Co2AgAl (P3m1); hybrid DFT (HSE06); density of states within about 0.2 eV of the Fermi level 0.179 states/eV per atom; spin polarisation near the Fermi level -9.49 %; largest spin moment on one atom 2.312 μB
ScRhSi3 (Cmmm), (100) surface, 5.9 Å film; hybrid DFT (HSE06); work function 4.63 eV
VPdAu (I4mm), (110) surface, 9.7 Å film; DFT (LDA); work function 5.04 eV
Cu$_2$GeSSe$_2$ (Cmc2$_1$), (100) surface plane, slab thickness = 11.5 Å; DFT (r2SCAN); electron affinity 4.25 eV
Pb5SnSe6 (Amm2); r2SCAN+rVV10; volume 28.2 Å³/atom
TiHfTaSe$_6$ (Cm), isolated sheet, 1L; HSE06+D3(BJ) (remark: doubtful); work function 5.02 eV
delta-elemental chromium, substitutional Al impurity (12-fold site), substitution level 1/32; hybrid DFT (HSE06); substitution energy 0.15 eV
Pb3Sn2SeTe4 (Imm2), (100) surface, 8.9 Å film; DFT (LDA); electron affinity 4.20 eV
RhCuSe$_4$ (P2/m), (100) surface plane, slab thickness = 4.8 Å; PBEsol+DMFT; largest lasting moment of a d shell in the paramagnet 0.030 μB; largest instantaneous moment of a d shell 1.234 μB; mass enhancement of the quasiparticles 1.023
ordered Cd$_{0.4}$Zn$_{0.6}$S$_{0.8}$Se$_{0.2}$ (Imm2), (100) surface plane, slab thickness = 7.9 Å; HISS; electron affinity 3.54 eV
CuZn$_2$Al (I4/mmm), neutral Cu vacancy defect, 36-atom supercell, referenced to the pure elements; MACE-MPA-0 (machine-learned potential); formation energy 0.39 eV
Zr4TiIn3 (I4/mmm); DFT (r2SCAN); formation energy -0.33 eV/atom